Simulation summary

When tetragonal Hf2NiAg3 (P4mm) is calculated with GGA-PBEsol, the enthalpy of formation is -0.2 eV/atom.
When rhombohedral NaLi2Au3C6 (R32) is calculated with r²SCAN, the CBM effective mass is 0.28 m_e.
When the C_B defect in tetragonal Nb2RuB2 (P4/mnc) (on 1 of 16 sublattice sites) is calculated with r2SCAN+SOC, the density of electronic states g(E) within roughly 0.4 eV on either side of the Fermi level is 0.537 states/eV per atom.
When Pd substituting for Fe in bcc Fe (Im-3m) (1 in 32) is calculated with r²SCAN, the density of electronic states g(E) within roughly 0.4 eV on either side of the Fermi level is 0.693 states/eV per atom, the spin polarization near the Fermi level is -61.42 %, the net spin magnetic moment per cell is 83.5 Bohr magnetons and the maximum site-projected spin moment is 2.884 Bohr magnetons.